First-principles data

We ran HISS on AuNi₃ (space group Pm3̄m) and found that its net spin moment is 0.63 Bohr magnetons per atom. Experimentally, Ni0.75Au0.25 (alloy, Fm-3m) has a saturation moment per atom of 0.32 μB (quenched solid solution, from saturation magnetisation extrapolated to 0 K). When Na₃TeF (space group Pm3̄m) (under 4 GPa) is calculated with r2SCAN (remark: without LO-TO splitting), the highest optical phonon frequency at Γ is 310 cm^-1. When Ge₂Si₃ (space group R3̄m) is calculated with GFN1-xTB (tight binding), the cell volume per atom is 22.9 Å³/atom. When ZrVMo (space group Imma) is calculated with PBEsol, the bulk resistivity at room temperature is 31.8 μΩ cm. When Mo₄S₇Te (space group R3m) is calculated with r2SCAN, the cell volume per atom is 19.3 Å³/atom. When ZrSb₂ (space group P4/nmm) is calculated with LDA, the density of states within about 0.2 eV of the Fermi energy is 0.413 states/eV per atom. When L12 Mn₃Ge (space group Pm3̄m) is calculated with HSE12s, the net spin moment is 3.41 Bohr magnetons per atom. In the lab, Mn3Ge (D0_22, I4/mmm) shows a saturation moment per atom of 0.23 μB (298 K, composition Mn3.4Ge). When Y₃Fe₂Zn (space group P4/mmm) is calculated with HSE06 (remark: doubtful), the VRH shear modulus G is 40.60 GPa, the E_VRH is 99.33 GPa, the stiffness matrix element C11 is 97.90 GPa, the stiffness matrix element C12 is 45.04 GPa, the stiffness matrix element C13 is 38.04 GPa and the stiffness matrix element C33 is 100.7 GPa. When ScInSb₂Se₆ (space group Pm) is calculated with PET-OMat-S+D3(BJ) (machine-learned potential), the cell volume per atom is 25.8 Å³/atom. When SrYGa₄ (space group F4̄3m) is calculated with HSE06, the cell volume per atom is 21.2 Å³/atom. When Mg₂Zn₃S₄Se (space group R3m) is calculated with LDA, the cell volume per atom is 20.8 Å³/atom. We ran r2SCAN on BaAgCu (space group P6̄m2) and found that its cell volume per atom is 27.2 Å³/atom.